First-principles data

We ran PET-OMAD-S (machine-learned potential) on Si5CGe4 (R3m) and found that its bulk modulus is 88 GPa.